Computed values

Task: estimate the HSE06 ΔSCF on r2SCAN+rVV10 geometries result for a C atom (in C3H6O; bonded to O and 2 C, and to O of the surface) of reacted acetone (inserted into a surface Si-O bond) on amorphous SiO2 with 4.1 F per nm² (coverage 0.69 per nm²) (remark: not checked against measurements; one small patch, and a learned potential made the glass; the surface is metastable, as it has a lower form; other products may be lower).
Answer: core-level C 1s binding-energy shift (relative to C bonded to O and 2 C in gaseous acetone) 0.78 eV

Task: estimate the r2SCAN ΔSCF on r2SCAN+rVV10 geometries result for a C atom (bonded to H and 2 C; one of 2 alike) of intact adsorbed aniline on pristine Ru(0001) (at a coverage of 0.99/nm²) (remark: not checked against measurements).
Answer: C 1s binding energy shift vs. gaseous aniline (reference C bonded to H and 2 C, bond lengths to non-H atoms 1.39 and 1.39 Å) after adding the work function of the surface without the adsorbate -0.37 eV, initial-state part of the C 1s shift (relative to C bonded to H and 2 C in gaseous aniline, 1.39 and 1.39 Å from its heavy neighbours, after adding the adsorbate-free surface's work function) 2.72 eV and final-state (screening) part of the C 1s shift (relative to C bonded to H and 2 C in gaseous aniline, 1.39 and 1.39 Å from its heavy neighbours, after adding the adsorbate-free surface's work function) -3.09 eV